1. YCrO₃ [C2/c]: r2SCAN+U volume 11.0 Å³ per atom
2. BaPb4S5 [Immm]: r2SCAN+rVV10 volume 27.5 Å³ per atom
3. C₂₀H₁₆Cl₂N₄O₈Pt [P1̄]: r2SCAN+rVV10 volume 10.0 Å³ per atom
4. Tl₂UV₂S₆ [C2/m]: r2SCAN volume 24.0 Å³ per atom
5. K2LiAgCl4 [Imma]: r2SCAN+rVV10 volume 24.0 Å³ per atom
6. GdBiI6 [C2]: r2SCAN+rVV10 volume 43.3 Å³ per atom
7. CsBa₂Cr₂H₁₁ [I4/mmm]: r2SCAN volume 15.7 Å³ per atom
8. Ag₄SnSe₄ [Cmcm]: r2SCAN+rVV10 volume 25.1 Å³ per atom
9. PbGe(BO3)2 [R-3]: r2SCAN volume 11.0 Å³ per atom
10. Cs4Mg3H10 [Cmce]: r2SCAN volume 18.5 Å³ per atom
11. In₃CrS₆ [R3]: r2SCAN volume 20.9 Å³ per atom
12. Cr3RhIr4 [I4/mmm]: r2SCAN volume 13.7 Å³ per atom